Calculated properties

| formula | space group | case | theory | remark | V/N [Å3/atom] |
|---|---|---|---|---|---|
| rhombohedral AlBiO₃ | - | under uniaxial strain of +2.4% in the [112̄0] direction | HSE06 | - | 11 |
| orthorhombic Al₂CoZn | Cmcm | - | MACE-MPA-0 (machine-learned potential) | - | 14 |
| tetragonal InNi₂Ti | P4/mmm | - | r2SCAN | - | 14 |
| orthorhombic Co₆CuTi₅ | Immm | - | EAM (force field) | doubtful: it relaxed to a cell whose proportions differ from the given one's by over 8% | 14 |
| rhombohedral CaHMgP | R3̄m | biaxial ε∥ = +2%, (0001) plane | PBEsol | - | 19 |
| InGaAl5P7 | R3m | +2% biaxial strain in the (0001) plane | PBEsol | - | 22 |
| tetragonal Ca₂IrNi₃P₄ | P4̄m2 | - | PBEsol | - | 14 |
| rhombohedral BiPTeZn | R3̄m | - | r²SCAN+D3(BJ) | - | 26 |
| rhombohedral Sb₄Te₃ | R3̄m | - | PBEsol | - | 31 |
| MnPdN2 | I-42d | - | PBEsol | - | 11 |
| tetragonal AgAl₂CuS₄ | I4̄2m | at a pressure of 5 GPa | PET-MAD-S 1.6 (machine-learned potential) | - | 19 |
| rhombohedral CCr₂In | R3m | - | r2SCAN | - | 12 |